| Crystal | Symmetry | Case | lab value | Functional | Remark | E_f [eV atom⁻¹] |
|---|---|---|---|---|---|---|
| orthorhombic La2Cu4GeSbP2 | I2_12_12_1 | - | - | vdW-DF3-opt2 | doubtful: it includes the strain energy of another functional's geometry | -0.66 |
| monoclinic Mg4SnSe2STe2 | Pm | - | - | DFT-r2SCAN | - | -1.05 |
| orthorhombic La2Pd2Pt2AgGa3 | I2_12_12_1 | - | - | PET-OMat-S (machine-learned potential) | - | -0.81 |
| rhombohedral Fe2CoNi2 | R-3m | - | - | DFT-r2SCAN | - | 0.00 |
| VCr5 | Cmmm | - | - | r²SCAN+rVV10 | doubtful: it includes the strain energy of another functional's geometry | 0.17 |
| monoclinic Ga5AlN3Sb3 | Cm | - | - | DFT-PBEsol | - | -0.10 |
| CdHg3Zn2S6 | P3m1 | - | - | DFT-r2SCAN | - | -0.55 |
| monoclinic Pd10ZnAg | C2/m | - | - | MACE-MPA-0 (machine-learned potential) | - | -0.12 |
| BaHfAs2O8 | C2/m | - | - | DFT-HSE06 | - | -2.36 |
| orthorhombic Mg3Pd5AuZn3 | Imm2 | - | - | DFT-PBEsol | - | -0.61 |
| BaCaFeN2 | C2/m | - | - | DFT-PBEsol | not the ground state | -0.69 |
| orthorhombic CaAg2Sn | Pmmn | - | - | DFT-HSE06 | doubtful: it includes the strain energy of another functional's geometry | -0.34 |
| ZnMoF6 | C2/m | sheet, 1 layer | - | DFT-r2SCAN | doubtful: it includes the strain energy of another functional's geometry | -2.58 |
| CoTeS2 | R-3m | - | - | DFT-PBEsol | - | -0.32 |
| Cs3NaAu2As2 | Pm | - | - | DFT-HSE06 | - | -0.50 |
| HfZr5C2P2 | Amm2 | - | - | DFT-HSE06 | doubtful: it includes the strain energy of another functional's geometry | -1.21 |
| monoclinic Sr2Ag2ZrSe3S2 | C2/m | - | - | SevenNet-0+D3(BJ) (machine-learned potential) | - | -1.35 |
| orthorhombic W3ZrS6Te2 | Imm2 | - | - | HSE06+D3(BJ) | doubtful: it includes the strain energy of another functional's geometry | -0.86 |
| tetragonal SrIr4Ga2Ge4 | I-42m | - | - | DFT-HSE06 | doubtful: it includes the strain energy of another functional's geometry | -0.64 |
| rhombohedral AlZn2SbO6 | R3 | - | - | DFT-PBEsol | - | -1.90 |
| NbMoSi | Pnma | - | - | DFT-PBEsol | - | -0.54 |
| Ba2SrLu4O9 | R3 | - | - | DFT-HSE06 | - | -3.35 |
| orthorhombic Cu2GeTe3 | Cmc2_1 | - | Cu2GeTe3 (phase not stated): formation enthalpy = -92 kJ/mol (298 K, EMF) | DFT-r2SCAN | - | -0.11 |
| rhombohedral Zr3C | R-3m | - | - | DFT-PBEsol | - | -0.46 |
| monoclinic IrNiAg5 | Cm | - | - | DFT-HSE06 | - | 0.34 |
| tetragonal WSi2C3 | I-4m2 | - | - | DFT-HSE06 | doubtful: it includes the strain energy of another functional's geometry | 0.31 |
| tetragonal Ga2GeSe | I-42d | - | - | DFT-HSE06 | - | -0.35 |
| monoclinic Ba3Mg3Au6ZnCd2 | C2 | - | - | DFT-r2SCAN | - | -0.61 |
| hexagonal Ti2Cu3Al | P6_3/mmc | - | - | r²SCAN+D3(BJ) | doubtful: it includes the strain energy of another functional's geometry | -0.28 |
| SrCuO6I | P312 | - | - | DFT-HSE06 | doubtful: it includes the strain energy of another functional's geometry | -1.08 |
| TaMo6 | R-3 | - | - | DFT-PBEsol | - | -0.06 |
| monoclinic Pd7Pb8 | P2/m | - | - | DFT-r2SCAN | - | -0.26 |